DFT results

Ga6Sb4AsP in Cm, No. 8; AM05 (remark: doubtful: it includes the strain energy of another functional's geometry); alloy formation enthalpy from the Imm2 parent compounds Ga3Sb2As and Ga3Sb2P: 0.611 meV/atom